Calculated properties

crystal  space group  system  functional  remark  energy of substitution [eV]
Br6 Re1 Tl2  #12  selenium substitutional on bromine (site 1 of 2), 1 in 24  rVV10  not the ground state  1.30
trimagnesium dinitride  #206  iron substitutional on magnesium, 1 in 24  MS-PBEl  doubtful: it includes the strain energy of another functional's geometry  2.00
ScCu6Si2  P4/mmm  Lu substituting for Sc, 1 in 4  r2SCAN  -  -0.20
orthorhombic perovskite barium titanium oxide  -  iridium substitutional on titanium, 1 in 6  MS1  doubtful: it includes the strain energy of another functional's geometry  8.20
calcium scandium oxide  #63  indium substitutional on calcium, 1 in 6  r2SCAN-L  doubtful: it includes the strain energy of another functional's geometry  5.27
C1 Ge2 La2 Ru2  #12  calcium substitutional on lanthanum, 1 in 8  PET-MAD-S 1.6 (machine-learned potential)  -  0.46
hexagonal Laves phase Be2W  -  chromium substitutional on tungsten, 1 in 12  PBEsol  -  0.43
ordered Zr0.5Ti0.5Te2  #10  calcium substitutional on titanium, 1 in 4  MS-B86bl  doubtful: it includes the strain energy of another functional's geometry  -0.04
Pt2 Se10 Ta2 Zr1  #156  bismuth substitutional on platinum (site 2 of 2), 1 in 6  r2SCAN+D3(BJ)-ATM+SOC  doubtful: it includes the strain energy of another functional's geometry  1.63
Al1 Ga2 In2 N5  #8  silicon substitutional on nitrogen (next to 2 Ga and 2 In), 1 in 25  PBEsol  -  4.47
Be1 Hg3 S4  #1  aluminum substitutional on mercury (site 3 of 3), 1 in 12  r2SCAN+SOC  doubtful: it includes the strain energy of another functional's geometry  -1.94
Ba2PtCuZn6  R-3m  Li substituting for Zn, 1 in 18  HSE06  -  0.11